Simulation summary

## atomistic model 3 of SiO2 on the (001) surface of silicon, interstitial H (charge +1; 8.3 Å into the Si from the interface; nearest its centre are H at 0.0 Å, Si at 1.6 Å and Si at 1.6 Å) in a stack
PBEsol on HSE06 geometries results
remark: atoms' shifts narrowly missed their lab check; one small model of the interface
initial-state contribution to the defect-induced Si 2p binding-energy shift ΔE_B, averaged over 2 atoms at a distance of 3.9 Å from the defect center: 0.32 eV
Si 2p ΔBE due to the defect (initial state, single atom, r = 4.0 Å from the defect centre): 0.31 eV
initial-state contribution to the defect-induced Si 2p binding-energy shift ΔE_B, averaged over 2 atoms at a distance of 4.1 Å from the defect center: 0.30 eV

## HfO2 on Si(001) with an interfacial SiO2 layer, Si dangling bond (backed by two Si and one O) (charge +1; 1.0 Å into the Si from the Si/SiO2 interface at the channel's lower face; nearest its centre are Si at 0.0 Å, O at 1.6 Å and Si at 2.3 Å) in a stack
PBEsol on HSE06 geometries results
remark: atoms' shifts narrowly missed their lab check; one small model of the interface
Si 2p ΔBE due to the defect (initial state, single atom, r = 0.0 Å from the defect centre): 1.33 eV
O 1s ΔBE due to the defect (initial state, single atom, r = 1.6 Å from the defect centre): 0.94 eV
initial-state contribution to the defect-induced Si 2p binding-energy shift ΔE_B, averaged over 2 atoms at a distance of 2.3 Å from the defect center: 0.62 eV
Si 2p ΔBE due to the defect (initial state, single atom, r = 3.0 Å from the defect centre): 0.43 eV
Si 2p ΔBE due to the defect (initial state, single atom, r = 3.2 Å from the defect centre): 0.49 eV
Si 2p ΔBE due to the defect (initial state, single atom, r = 3.4 Å from the defect centre): 0.40 eV